1. SrNiPdBi2 (103) (space group P2_1/m), no spin: DFT (r2SCAN) E_vac − EF 3.75 eV
2. Mn2Pd3Sn (space group C2/m), (11-2) surface: DFT (r2SCAN) E_vac − EF 4.11 eV
3. W2CoB2 (121) (space group Immm), no spin: DFT (r2SCAN) E_vac − EF 4.68 eV
4. TiHg (101) (space group P4/mmm): DFT (r2SCAN) E_vac − EF 4.42 eV
5. Y2Co3Al9 (100) (space group Cmcm), no spin: DFT (r2SCAN) E_vac − EF 4.03 eV
6. Ni (nickel) (space group Fm-3m), (110) facet: DFT (r2SCAN) E_vac − EF 4.45 eV [observed: work function = 5.04 eV (fcc, single crystal, (110) face, photoemission)]
7. ThCo2H6 (10-11) (space group P6/mmm): DFT (r2SCAN) E_vac − EF 3.66 eV
8. Sc2CuSi2 (211) (space group P4/mbm): DFT (r2SCAN) E_vac − EF 3.90 eV
9. Ta4NiGa (211) (space group P4/mcc), no spin: DFT (r2SCAN) E_vac − EF 4.47 eV
10. Pd4Au4Cd (space group I4/mmm), (411) surface: DFT (r2SCAN) E_vac − EF 4.97 eV
11. Fe3Co7 (201) (space group C2/m): DFT (r2SCAN) E_vac − EF 4.39 eV
12. Ta2V3B6 (101) (space group Cmmm): DFT (r2SCAN) E_vac − EF 4.45 eV
13. NbRh4In3 (001) (space group I4/mmm): DFT (r2SCAN) E_vac − EF 3.99 eV
14. MnP-type FeP (space group Pnma), (011) surface: DFT (r2SCAN) E_vac − EF 5.18 eV
15. LiMnH3 (110) (space group Pmmn): DFT (r2SCAN) E_vac − EF 2.57 eV
16. NiGaSn (space group Pnma), (010) surface, no spin: DFT (r2SCAN) E_vac − EF 4.56 eV